Formula  Symmetry  Theory  Remark  top zone-centre optical mode [cm⁻¹]
tetragonal Be₂CdHgSe₄  I-4, tetragonal  GGA-PBEsol  without LO-TO splitting  502